- TiHfCN (P4/mmm): PET-OMAD-S (machine-learned potential) formation energy -1.49 eV/atom
- Ga1 Hg1 I1 Te1 (P3m1, #156), free-standing 2D crystal, 1L: rVV10 formation energy -0.32 eV/atom